Q: What does r²SCAN molecular dynamics give for the recoil ejection of SiF(NH2) from the surface of β-Si3N4(0001) with 6.0 NH2 and 6.0 NH per nm², then modified (added HF: 0.7 per nm²) (kick along the outward normal to the group SiF(NH2) as a whole, which has 2 Si-N bonds to the surface and whose Si lies 1.57 Å below the highest atom, 1.50 nm² cell at 0 K) (remark: not checked against measurements; may be off, as the trajectory didn't conserve energy well)?
A: The outward kinetic energy left to the SiF(NH)(NH2) once it has escaped (estimated after a recoil of 13.35 eV) is 0.28 eV.